DFT results

Crystal & Space group & Theory & c_v at 298 K [J/g·K] \\
\hline
Mg1 O9 V4 & P4/n & r2SCAN+U & 0.680 \\
B4 O8 Th1 & C2/c & DFT-r2SCAN & 0.418 \\
CdBeO2 & Pna21 & DFT-r2SCAN & 0.453 \\
O4 Se1 Si1 Tb2 & Pbcm & DFT-r2SCAN & 0.308 \\
Sr3BiP & Pnma & r2SCAN+rVV10 & 0.239 \\
S4 Se1 Zn5 & I-4m2 & DFT-r2SCAN & 0.426 \\
Se3 Si1 Tl2 & P-1 & r2SCAN+rVV10 & 0.209 \\
As2 Mg1 Zn2 & P-3m1 & DFT-r2SCAN & 0.390 \\